Calculated properties

Task: estimate the vdW-DF-cx result for Nb2 Pt3 Ta1 [P4/mmm] (remark: doubtful: it includes the strain energy of another functional's geometry).
Answer: formation energy -0.67 eV/atom

Task: estimate the HSEsol result for SrSnTe2 [R-3m].
Answer: calculated smallest direct gap 1.586 eV